Calculated properties

With PBEsol (partly with r2SCAN force constants) + T-matrix and Boltzmann transport, we obtain for an In atom occupying an Al lattice site (In(Al)) in zinc blende AlP (neutral, 1e20 defects/cm³) (remark: the same calculation in r2SCAN missed its lab check) a phonon thermal conductivity at room temperature with the defect's mass mismatch but unchanged force constants of 40.1 W m⁻¹ K⁻¹ and a κ_lat at room temperature with the defect modeled as a pure force-constant perturbation of 75.4 W m⁻¹ K⁻¹.
Calculations on the Al interstitial (Alᵢ) in bixbyite In₂O₃ in Ia3̄ (charge +3, no free-carrier scattering) with r2SCAN + T-matrix and Boltzmann transport (remark: this method missed its lab check on dopants that give free carriers; the defect's scattering is probably a little low; rough, as it's largely extrapolated to long waves) yield a lattice part of the thermal conductivity at room temperature with 1 × 10²¹ defects per cm³ of 4.44 W m⁻¹ K⁻¹.
Calculations on Ge on Ga's site in β-Ga2O3 in C2/m (tetrahedral Ga site, charge +1, no free-carrier scattering, 1e20 defects/cm³, averaged over directions) with HSE06 (partly with r2SCAN force constants) + T-matrix and Boltzmann transport (remark: the same calculation in r2SCAN missed its lab check on dopants that give free carriers) yield a phonon thermal conductivity at room temperature with the defect's mass mismatch but unchanged force constants of 16.2 W m⁻¹ K⁻¹.
Calculations on interstitial Fe in 4H-SiC in P63mc (4H polytype, charge -2, no free-carrier scattering, averaged over directions) with r2SCAN + T-matrix and Boltzmann transport (remark: this method missed its lab check on dopants that give free carriers; the defect's scattering is probably a little low) yield a κ_L at room temperature with 1 × 10¹⁷ defects/cm³ of 428 W m⁻¹ K⁻¹, a lattice thermal conductivity at room temperature for a defect concentration of 1 × 10¹⁸ cm⁻³ of 418 W m⁻¹ K⁻¹, a κ_L at room temperature with 1 × 10¹⁹ defects/cm³ of 350 W m⁻¹ K⁻¹ and a 300 K lattice thermal conductivity at a defect density of 1E20 cm-3 of 194 W m⁻¹ K⁻¹.
Calculations on the Cu interstitial (Cuᵢ) in InAs (charge +1, no free-carrier scattering) with r2SCAN + T-matrix and Boltzmann transport (remark: this method missed its lab check on dopants that give free carriers; the defect's scattering is probably a little low; the host's gap nearly or wholly closes in this functional) yield a κ_L at room temperature with 1 × 10¹⁷ defects/cm³ of 24.2 W m⁻¹ K⁻¹, a lattice thermal conductivity at room temperature for a defect concentration of 1 × 10¹⁸ cm⁻³ of 23.9 W m⁻¹ K⁻¹, a κ_L at room temperature with 1 × 10¹⁹ defects/cm³ of 22.0 W m⁻¹ K⁻¹, a 300 K lattice thermal conductivity at a defect density of 1E20 cm-3 of 15.4 W m⁻¹ K⁻¹ and a lattice part of the thermal conductivity at room temperature with 1 × 10²¹ defects per cm³ of 7.75 W m⁻¹ K⁻¹.
With r2SCAN + T-matrix and Boltzmann transport, we obtain for a Bi atom occupying a Ga lattice site (Bi(Ga)) in GaN (neutral, averaged over directions) (remark: this method missed its lab check) a κ_L at room temperature with 1 × 10¹⁷ defects/cm³ of 238 W m⁻¹ K⁻¹, a lattice thermal conductivity at room temperature for a defect concentration of 1 × 10¹⁸ cm⁻³ of 222 W m⁻¹ K⁻¹, a κ_L at room temperature with 1 × 10¹⁹ defects/cm³ of 171 W m⁻¹ K⁻¹ and a 300 K lattice thermal conductivity at a defect density of 1E20 cm-3 of 79.6 W m⁻¹ K⁻¹.
With r2SCAN + T-matrix and Boltzmann transport, we obtain for C on Mg's site in MgO in Fm-3m (charge -2, 2 unpaired electrons, C relaxed off the site, like an interstitial beside a vacancy, no free-carrier scattering, 1e20 defects/cm³) (remark: this method missed its lab check on dopants that give free carriers; leaves out scattering by the defect's spin or reorientation) a phonon thermal conductivity at room temperature with the defect's mass mismatch but unchanged force constants of 51.5 W m⁻¹ K⁻¹.
Calculations on the Ni interstitial (Niᵢ) in Si (neutral, 1e20 defects/cm³) with r2SCAN + T-matrix and Boltzmann transport (remark: this method missed its lab check; rough, as an atom is too loosely held to be harmonic) yield a κ_L (300 K, massless defect, IFC perturbation only) of 122 W m⁻¹ K⁻¹.
Calculations on a substitutional Br dopant (Br(C)) in diamond (C) (charge +1, no free-carrier scattering, 1e20 defects/cm³) with HSE06 (partly with r2SCAN force constants) + T-matrix and Boltzmann transport (remark: the same calculation in r2SCAN missed its lab check on dopants that give free carriers; from a small supercell, whose images affect the defect strongly; the force constants are rough) yield a κ_lat at room temperature with boundary scattering (L = 20 nm) of 59.4 W m⁻¹ K⁻¹, a κ_lat at room temperature with boundary scattering (L = 100 nm) of 142 W m⁻¹ K⁻¹ and a κ_lat at room temperature with boundary scattering (L = 1000 nm) of 234 W m⁻¹ K⁻¹.
With PBEsol (partly with r2SCAN force constants) + T-matrix and Boltzmann transport, we obtain for interstitial Zn in zinc-blende GeSi in F-43m (ordered model, neutral) (remark: the same calculation in r2SCAN missed its lab check; from a small supercell, whose images affect the defect strongly; the real, disordered material conducts heat much less well) a κ_L at room temperature with 1 × 10¹⁷ defects/cm³ of 108 W m⁻¹ K⁻¹, a lattice thermal conductivity at room temperature for a defect concentration of 1 × 10¹⁸ cm⁻³ of 105 W m⁻¹ K⁻¹, a κ_L at room temperature with 1 × 10¹⁹ defects/cm³ of 84.6 W m⁻¹ K⁻¹, a 300 K lattice thermal conductivity at a defect density of 1E20 cm-3 of 46.5 W m⁻¹ K⁻¹ and a lattice part of the thermal conductivity at room temperature with 1 × 10²¹ defects per cm³ of 18.6 W m⁻¹ K⁻¹.
With PBEsol (partly with r2SCAN force constants) + T-matrix and Boltzmann transport, we obtain for an Al atom occupying a Zn lattice site (Al(Zn)) in ZnInGaO₄ in R3m (ordered model, charge +1, no free-carrier scattering, averaged over directions) (remark: the same calculation in r2SCAN missed its lab check on dopants that give free carriers; the defect's scattering is probably a little low; the real, disordered material conducts heat much less well) a κ_L at room temperature with 1 × 10¹⁷ defects/cm³ of 23.2 W m⁻¹ K⁻¹, a lattice thermal conductivity at room temperature for a defect concentration of 1 × 10¹⁸ cm⁻³ of 23.2 W m⁻¹ K⁻¹, a κ_L at room temperature with 1 × 10¹⁹ defects/cm³ of 23.0 W m⁻¹ K⁻¹, a 300 K lattice thermal conductivity at a defect density of 1E20 cm-3 of 21.2 W m⁻¹ K⁻¹ and a lattice part of the thermal conductivity at room temperature with 1 × 10²¹ defects per cm³ of 14.9 W m⁻¹ K⁻¹.
Calculations on Be on B's site in BN in F-43m (charge -1, no free-carrier scattering, 1e20 defects/cm³) with PBEsol (partly with r2SCAN force constants) + T-matrix and Boltzmann transport (remark: the same calculation in r2SCAN missed its lab check on dopants that give free carriers; the defect's scattering is probably a little low) yield a κ_lat at room temperature with the defect modeled as a pure force-constant perturbation of 724 W m⁻¹ K⁻¹.